First-principles data

formula; symmetry; case; method; result
trigonal Ni2In3; P-3m1; gold incorporated on the nickel sublattice, sublattice concentration 1/12; PBEsol; DOS near EF (about ±0.4 eV) 0.329 states/eV per atom
cubic cobalt; Fm-3m; substitutional scandium dopant, sublattice concentration 1/27; r2SCAN; "DOS near EF (about ±0.4 eV) 0.741 states/eV per atom; spin polarization near the Fermi level -64.82 %; maximum local spin moment 1.960 μB"
trigonal Sr3ScTa2O9; P-3m1; potassium incorporated on the strontium sublattice (site 2 of 2), sublattice concentration 1/6; rev-vdW-DF2; DOS near EF (about ±0.4 eV) 0.146 states/eV per atom
tetragonal NiZnAs; P4/nmm; neutral zinc antisite on the nickel site, 24 atoms per supercell; r2SCAN+rVV10; DOS near EF (about ±0.4 eV) 0.345 states/eV per atom